Calculated properties

Task: estimate the RPBE//r²SCAN+rVV10 result for the etch step (*Si)SiF3 + HCl(g) → *SiH + SiClF3(g) (HCl breaking the last Si-Si back bond; once the site has reacted with 2 HF) on H-terminated Si(100)-(2×1), one H per dimer atom (1.18 nm² cell) (remark: not checked against measurements).
Answer: adsorption energy E_ads prior to reaction, with negative values for exothermic adsorption 0.03 eV and ΔE (separated reactants → separated products, best site) -1.34 eV